gaseous TiEt(OMe)3 by PBE0-D3(BJ) -> distance from the central Ti to the ligand C atom 2.080 Å, distance from the central Ti to the ligand O atom 1.782 Å, IAO atomic charge at the Ti center 1.44 e, Bader charge of the central Ti atom 2.19 e
Al(CH2CHCH2)(CH3)* fragmentation step giving Al(CH3)* + CH2CHCH2* on a RhAl(110) slab with an Al/Rh mixed termination by harmonic transition-state theory on RPBE//rev-vdW-DF2 -> log10 of the forward rate coefficient in s⁻¹ at 200 °C 10.9, log10 of the forward rate coefficient in s⁻¹ at 300 °C 11.2, log10 of the forward rate coefficient in s⁻¹ at 400 °C 11.4, base-10 logarithm of the per-site reverse rate constant in s⁻¹ at 300 °C and unit coverages 5.8
In-Ga-Zn oxide (amorphous, 2:1:1 metal atomic ratio), In atom (bonded to 6 O; 3.87 Å from the defect) at an O vacancy holding one H (charge -1; as H on metal; the missing O was bonded to 2 In and 1 Ga; nearest metals Ga at 1.5 Å, In at 1.7 Å, In at 2.3 Å, Ga at 3.8 Å and In at 3.9 Å) by DFT (r2SCAN) (remark: not checked against measurements; a learned potential made the glass; metals trap two of the electrons, and in HSE06 such forms are almost never as stable as charge +1; without the cell's charged background, about 0.2 eV higher per unit of positive charge; with the core hole its sign may differ) -> initial-state In 1s binding energy relative to the average for indium in the defect-free film 0.09 eV, initial-state contribution to the In 1s binding energy shift, referenced to the same atom with no defect present -0.10 eV
N at the metal/ceramic-type coincidence boundary joining Ir(111) to the Si-terminated (111) face of 3C-SiC, A = 0.77 nm² per solute, coincidence lattice of 4:3 surface meshes, azimuthal rotation 30°, SiC strained by 1.9% and 1.9% by DFT (r2SCAN) (remark: this method missed its lab check; an idealized interface, with no sites tried inside the SiC; the conductor would break within itself first; includes a transfer of charge that parted faces wouldn't have) -> effect of solute on work of separation, per solute atom, Rice-Wang (positive = cohesion-enhancing, negative = embrittling), SiC-side fracture surface carrying the solute -2.06 eV, change in Griffith work of interfacial separation due to the solute, per unit area, solute on the SiC free surface after cleavage -0.43 J m⁻²
fluorinated bixbyite In2O3(111), with 3.4 F per nm², reaction In(CH3)2* + F* + CH4(g) → In(CH3)3* + HF(g) at a top In atom (originally bonded to 3 O and 3 F), 1.78 nm² cell by rev-vdW-DF2//r2SCAN+rVV10 (remark: not checked against measurements; a state may be metastable) -> ligand uptake energy (negative = exothermic) 2.10 eV
Si–Si bond-breaking reaction of HF2⁻ with SiH3-SiH3, a cluster model for silicon, in water, extra explicit waters: 3, etchant: 1 M, mechanism: associative by DLPNO-CCSD(T)/CBS//B3LYP-D4 plus ωB97M-V/SMD solvation (remark: this method missed its lab check; in ωB97M-V/SMD it lies below a neighboring minimum, so is no barrier from that side) -> ΔG‡ of TS3 for Si–F formation with H transfer at 25 °C, measured from the separated reactants 101.3 kJ/mol, relative Gibbs energy of TS4 (2 H transfers, 25 °C, separated reactants taken as zero) 99.0 kJ/mol
Li3Al2 [R-3m], r2SCAN structure by DFT-PBEsol -> ballistic conductance per unit area across the (0001) plane 0.406 ×10¹⁵ S/m², ballistic conductance per unit area across the (10-10) plane 0.458 ×10¹⁵ S/m², ballistic conductance per unit area across the (11-20) plane 0.450 ×10¹⁵ S/m², ballistic conductance per unit area across the (10-11) plane 0.444 ×10¹⁵ S/m²
interstitial F in amorphous In-Ga-Zn oxide (In:Ga:Zn = 10:1:1), mean over sites, Fermi level at the conduction band minimum, against ½F2 by HSE06 (relaxed in HSE06) (remark: a learned potential made the glass; not checked against measurements) -> E_f (q = -1) -2.81 eV
gas-phase dissociative electron attachment e⁻ + MeCHO → HCO + CH3⁻, parent molecule: acetaldehyde by r2SCAN-D4//ωB97X-D3(BJ) (remark: not checked against measurements) -> thermochemical onset at 0 K 3.46 eV
methylated a-SiO2 representing SiOCH, with surface densities of 2.8 nm⁻² for Si-CH3 and 1.4 nm⁻² for OH, reaction O-[C4H12NSi]* + Hf(NMe2)4 → O-Hf(NMe2)3* + [C4H12NSi]NMe2 (Hf(NMe2)4 = tetrakis(dimethylamido)hafnium) at a full inhibitor layer of bis(dimethylamino)dimethylsilane (bound by SiMe2(NMe2)2 + H* → SiC4H12N* + C2H7N; 0.7 per nm²), supercell area 1.45 nm², p_gas = 10 Pa by transition-state theory on optB88-vdW//r2SCAN+rVV10 (remark: not checked against measurements; one patch of a glass that a learned potential made; the slab may have a lower form; with estimated vibrations) -> log10 of the net rate per site in s⁻¹ at 150 °C, ignoring competing reactions -19.6, log10 of the net rate per site in s⁻¹ at 250 °C, ignoring competing reactions -16.9, log10 of the net rate per site in s⁻¹ at 350 °C, ignoring competing reactions -15.0
corundum (Al2O3), P at the Al position (P_Al), net charge -2 e by DFT (r2SCAN) -> avg. Bader charge (3 O sites, 1.9 Å from defect center) -1.58 e, atoms-in-molecules (AIM) charge of one aluminum atom 2.5 Å from the defect's center 2.46 e, avg. Bader charge (6 O sites, 2.8 Å from defect center) -1.66 e, avg. Bader charge (5 Al sites, 3.0 Å from defect center) 2.51 e, atoms-in-molecules (AIM) charge of one aluminum atom 3.3 Å from the defect's center 2.52 e, avg. Bader charge (3 O sites, 4.6 Å from defect center) -1.66 e
gaseous In(OAc)⁺, doublet, cation of: (acetato)indium by ωB97X-D3(BJ) -> Hirshfeld charge of the indium atom 1.01 e, Hirshfeld charge on the acetato ligand -0.01 e, In Hirshfeld spin population 0.72, Hirshfeld spin population on the acetato ligand 0.28
the gas-phase ion-pair formation e⁻ + BOF → BO⁺ + F⁻ + e⁻ by ωB97M-V//ωB97X-D3(BJ) (remark: not checked against measurements) -> thermochemical onset at 0 K 16.61 eV
m-HfO2, Sn at the Hf position complexed with C at the O position (Sn_Hf–C_O), charge -2, on the O site with 4 Hf at 2.14 to 2.25 Å, atom: C with 1 Sn at 2.05 Å, 3 Hf at 2.16 to 2.18 Å and 1 O at 2.62 Å, part of the defect by DFT (r2SCAN) -> net Bader charge on C in the ground state -1.71 e
first transition state in the aqueous cleavage of the Si-N bond of SiF3-NHSiH3 (a cluster model of silicon nitride) by water (helped by H2PO4⁻), 3 further explicit waters, etchant at 1 mol/L, associative path; at this point: Si-O forms and 3 H transfers by B3LYP-D4/C-PCM -> Si–N distance to the leaving group 1.695 Å, magnitude of the unstable-mode frequency 548 cm^-1, interatomic distance r(Si-O) for the developing bond 1.922 Å, forming bond–leaving group bond angle 92 deg
gas-phase reaction SiMe4 + NH3 → SiMe3(NH2) + CH4 by ωB97M-V//PBE0-D3(BJ) -> ΔH_rxn at 298 K -56.4 kJ/mol, Δ_rG (298 K, 1 bar) -60 kJ/mol, Δ_rG (500 K, 1 bar) -63 kJ/mol, Δ_rG (700 K, 1 bar) -66 kJ/mol
an extra Ni atom in hydrogenated amorphous silicon nitride (SiN:H) with 20% H, charge +1, Fermi level at mid-gap, mean over cells' lowest sites by HSE06 on r2SCAN geometries (remark: not checked against measurements; the glass is a bond-switching model) -> formation energy with μ_Ni set to the energy of an isolated Ni atom -2.59 eV
gas-phase reaction IrCp(chd) + NH3 → Ir(NH2)(chd) + CpH, chd: 1,3-cyclohexadiene by ωB97M(2)//PBE0-D3(BJ) (remark: not checked against measurements; the saddle lies below the separated products; the barrier from the reactants' complex may be much higher) -> one-step activation enthalpy at 298 K relative to the separated reactants 173.9 kJ/mol
amorphous In-Ga-Zn oxide (In:Ga:Zn = 4:2:3), O atom (bonded to 1 In, 1 Ga and 1 Zn at 1.95 to 2.11 Å), defect-free, quenched sample 1 by HSE06 on r2SCAN geometries (remark: such values missed their lab check; a learned potential made the glass) -> ¹⁷O quadrupolar coupling constant C_Q 4.48 MHz
low-density amorphous InGaZnO4 (4.75 g/cm³), Ga atom (bonded to 3 O and 1 H; to 4 O without the defect; 1.75 Å from the defect) at an O vacancy holding one H (charge +1; as H on metal; the missing O was bonded to 2 Ga and 1 Zn; nearest metals Ga at 1.7 Å, Ga at 1.9 Å, Zn at 2.3 Å, Ga at 3.6 Å and In at 3.8 Å) by HSE06 on r2SCAN geometries (remark: such values missed their lab check; a learned potential made the glass) -> ⁷¹Ga C_Q 27.4 MHz
Si(111), with one Cl on each top Si atom, etch step (*Si)3SiCl + H2O(g) + H2O(g) → (*Si)3Si(OH) + HCl(g) + H2O(g) (H2O replacing Cl, with a second H2O as the proton's relay), 1.15 nm² cell by ωB97M-V//r2SCAN+rVV10 (remark: not checked against measurements) -> total adsorption energy of both molecules before reaction, negative if bound -0.45 eV, reaction energy from the separated reactants to the separated products 0.14 eV, energy of reaction from the isolated reactants to the adsorbed products, without desorption -0.45 eV, total desorption energy of both gaseous products 0.59 eV
the reaction SiF3CH3* → SiF2CH3* + F* on Si-terminated hexagonal MoSi2(10-11) by r2SCAN+rVV10//rev-vdW-DF2 (remark: not checked against measurements) -> reaction energy E_rxn, non-interacting separate adsorbates 0.02 eV
ZrO2 (Pca2₁) doped with Ge at 9.38% of the cation sublattice, zero pressure, single Zr29Ge3O64 SQS realization, lowest switching path found with all atoms free to move independently, 32 f.u. by r2SCAN+rVV10 (remark: not checked against measurements; the polar phase is strongly distorted; the path passes a structure below both polar states) -> barrier height for polarization switching 0.9 meV per formula unit
Cu (111), bare, reaction Ru(EtCp)2 → C14H17Ru* + H* (by C-H scission; Ru(EtCp)2 = bis(ethylcyclopentadienyl)ruthenium) at a full inhibitor layer of acetic acid (bound by AcOH → C2H3O2* + ½ H2; 6.7 per nm²), less one molecule per cell,, 1.48 nm² periodic slab model by r2SCAN+rVV10 (remark: not checked against measurements; the inhibitors move aside, over an unknown barrier) -> energy change of reaction from isolated reactants to adsorbed products 0.49 eV